Calculated properties

α-V2Pb3O8 by at 0 K, r2SCAN => largest linear electro-optic coefficient at constant strain 6.69 pm/V, clamped Pockels figure of merit n³r maximised over direction 74.0 pm/V, maximum clamped n³r/ε (ε along the applied field) 2.33 pm/V
WRb3O3F3 in R3 by at 0 K, r2SCAN => largest linear electro-optic coefficient at constant strain 3.28 pm/V, clamped Pockels figure of merit n³r maximised over direction 11.4 pm/V, maximum clamped n³r/ε (ε along the applied field) 1.63 pm/V
Ca3SbH9B2 in P21 by at 0 K, r2SCAN => largest linear electro-optic coefficient at constant strain 5.57 pm/V, clamped Pockels figure of merit n³r maximised over direction 54.5 pm/V, maximum clamped n³r/ε (ε along the applied field) 4.99 pm/V
MgLi2GeS4 in I-4 by at 0 K, r2SCAN => largest linear electro-optic coefficient at constant strain 1.21 pm/V, max. n³r^S 10.0 pm/V, maximum clamped n³r/ε (ε along the applied field) 1.50 pm/V
Pb2CsS2F in Cm by at 0 K, r2SCAN => largest linear electro-optic coefficient at constant strain 42.61 pm/V, clamped Pockels figure of merit n³r maximised over direction 1108.5 pm/V, maximum clamped n³r/ε (ε along the applied field) 21.26 pm/V
defect chalcopyrite Ga2CdTe4 in I-4 by at 0 K, r2SCAN+rVV10 => largest linear electro-optic coefficient at constant strain 6.41 pm/V, max. n³r^S 165.1 pm/V, clamped n³r/ε in the optimal direction (ε parallel to the applied field) 14.47 pm/V
LiGeBr3 in Pna21 by at 0 K, r2SCAN => largest linear electro-optic coefficient at constant strain 8.86 pm/V, max. n³r^S 53.3 pm/V, clamped n³r/ε in the optimal direction (ε parallel to the applied field) 7.07 pm/V
K4Ge2SiTe6 in P21 by at 0 K, r2SCAN => largest linear electro-optic coefficient at constant strain 13.10 pm/V, clamped Pockels figure of merit n³r maximised over direction 253.6 pm/V, maximum clamped n³r/ε (ε along the applied field) 11.77 pm/V
K2ZnTiSe4 in I-4 by at 0 K, r2SCAN+rVV10 => largest linear electro-optic coefficient at constant strain 7.38 pm/V, clamped Pockels figure of merit n³r maximised over direction 92.0 pm/V, maximum clamped n³r/ε (ε along the applied field) 8.59 pm/V
SrNaAs in P-62m by at 0 K, r2SCAN+rVV10 => largest linear electro-optic coefficient at constant strain 2.26 pm/V, max. n³r^S 44.6 pm/V, clamped n³r/ε in the optimal direction (ε parallel to the applied field) 2.92 pm/V
PaCs2F7 in C2/c by at 0 K, the Pockels tensor => largest linear electro-optic coefficient at constant strain 0.00 pm/V, clamped n³r/ε in the optimal direction (ε parallel to the applied field) 0.00 pm/V, max. n³r^S 0.00 pm/V
Cs3Na2GeAs3 in P-62m by at 0 K, r2SCAN+rVV10 => largest linear electro-optic coefficient at constant strain 5.18 pm/V, max. n³r^S 83.8 pm/V, clamped n³r/ε in the optimal direction (ε parallel to the applied field) 8.61 pm/V
VAg2LiO4 in I-42m by at 0 K, r2SCAN => largest linear electro-optic coefficient at constant strain 5.04 pm/V, clamped Pockels figure of merit n³r maximised over direction 54.0 pm/V, maximum clamped n³r/ε (ε along the applied field) 3.35 pm/V
KBiP2S6 in Pc by at 0 K, r2SCAN+rVV10 => largest linear electro-optic coefficient at constant strain 22.98 pm/V, clamped Pockels figure of merit n³r maximised over direction 354.9 pm/V, maximum clamped n³r/ε (ε along the applied field) 17.72 pm/V
IrCaNaH6 in F-43m by at 0 K, r2SCAN => largest linear electro-optic coefficient at constant strain 3.80 pm/V, max. n³r^S 26.6 pm/V, clamped n³r/ε in the optimal direction (ε parallel to the applied field) 3.26 pm/V
BeVO6P in P1 by at 0 K, LDA => largest linear electro-optic coefficient at constant strain 8.04 pm/V, max. n³r^S 50.5 pm/V, maximum clamped n³r/ε (ε along the applied field) 7.81 pm/V
β-B2O3 in Cmc21 by at 0 K, r2SCAN => largest linear electro-optic coefficient at constant strain 0.42 pm/V, maximum clamped n³r/ε (ε along the applied field) 0.34 pm/V, clamped Pockels figure of merit n³r maximised over direction 2.1 pm/V
SnHgK2Se4 in I-42m by at 0 K, r2SCAN+rVV10 => largest linear electro-optic coefficient at constant strain 2.15 pm/V, max. n³r^S 30.6 pm/V, clamped n³r/ε in the optimal direction (ε parallel to the applied field) 3.14 pm/V
ferroelectric TaLiO3 by at 0 K, r2SCAN => largest linear electro-optic coefficient at constant strain 25.20 pm/V, clamped Pockels figure of merit n³r maximised over direction 252.9 pm/V, maximum clamped n³r/ε (ε along the applied field) 7.55 pm/V
Ag2KPS4 in I-42m by at 0 K, r2SCAN => largest linear electro-optic coefficient at constant strain 4.94 pm/V, clamped Pockels figure of merit n³r maximised over direction 60.6 pm/V, maximum clamped n³r/ε (ε along the applied field) 6.56 pm/V
K3B6O10Br in R3m by at 0 K, r2SCAN => largest linear electro-optic coefficient at constant strain 1.07 pm/V, maximum clamped n³r/ε (ε along the applied field) 0.84 pm/V, clamped Pockels figure of merit n³r maximised over direction 4.3 pm/V
MgCsSb in P-6m2 by at 0 K, r2SCAN+rVV10 => largest linear electro-optic coefficient at constant strain 3.72 pm/V, max. n³r^S 73.4 pm/V, clamped n³r/ε in the optimal direction (ε parallel to the applied field) 7.01 pm/V
MoLi4O5 in I4 by at 0 K, r2SCAN+rVV10 => largest linear electro-optic coefficient at constant strain 3.87 pm/V, clamped Pockels figure of merit n³r maximised over direction 30.1 pm/V, maximum clamped n³r/ε (ε along the applied field) 2.32 pm/V
BaTaO2N in Ima2 by at 0 K, r2SCAN => largest linear electro-optic coefficient at constant strain 32.36 pm/V, max. n³r^S 551.1 pm/V, clamped n³r/ε in the optimal direction (ε parallel to the applied field) 16.65 pm/V
NbLi3O4 in C2 by at 0 K, r2SCAN => largest linear electro-optic coefficient at constant strain 75.88 pm/V, max. n³r^S 690.3 pm/V, clamped n³r/ε in the optimal direction (ε parallel to the applied field) 6.77 pm/V
ZrMgLi2S4 in C2/m by at 0 K, the Pockels tensor => largest linear electro-optic coefficient at constant strain 0.00 pm/V, maximum clamped n³r/ε (ε along the applied field) 0.00 pm/V, clamped Pockels figure of merit n³r maximised over direction 0.0 pm/V
wurtzite ZnO by at 0 K, PBEsol => largest linear electro-optic coefficient at constant strain 6.58 pm/V, max. n³r^S 81.2 pm/V, maximum clamped n³r/ε (ε along the applied field) 7.42 pm/V
SnCaP2 in I-42d by at 0 K, r2SCAN => largest linear electro-optic coefficient at constant strain 3.41 pm/V, max. n³r^S 82.1 pm/V, clamped n³r/ε in the optimal direction (ε parallel to the applied field) 4.99 pm/V
SiO2 in I-42d by at 0 K, r2SCAN => largest linear electro-optic coefficient at constant strain 0.58 pm/V, clamped Pockels figure of merit n³r maximised over direction 1.8 pm/V, maximum clamped n³r/ε (ε along the applied field) 0.49 pm/V
NaVO3 in R3c by at 0 K, r2SCAN => largest linear electro-optic coefficient at constant strain 21.70 pm/V, max. n³r^S 234.2 pm/V, clamped n³r/ε in the optimal direction (ε parallel to the applied field) 16.69 pm/V
Mg2SnSiP4 in I-4 by at 0 K, r2SCAN => largest linear electro-optic coefficient at constant strain 3.30 pm/V, clamped Pockels figure of merit n³r maximised over direction 74.2 pm/V, maximum clamped n³r/ε (ε along the applied field) 7.09 pm/V